Simulation summary

## CrRh2Te4 (C2/m)
DFT (r2SCAN) results
average Bader charge of Cr: 0.93 e
average Bader charge of Rh: -0.18 e
average Bader charge of Te: -0.14 e

## CrMn<sub>3</sub>Na<sub>4</sub>Se<sub>8</sub> (R-3m)
DFT (r2SCAN) results
average Bader charge of Na: 0.85 e
average Bader charge of Mn: 1.22 e
average Bader charge of Cr: 1.31 e
average Bader charge of Se: -1.05 e